Calculated properties

According to evGW0, HgC4H10S2 in C2/c, monoclinic has a calculated Eg of 5.04 eV.
According to DFT (r2SCAN), Cd2ZnS3 in Cmc21 has a density of 4.59 g cm⁻³ and a signed distance to the hull of all other phases (positive above) of 4 meV/atom.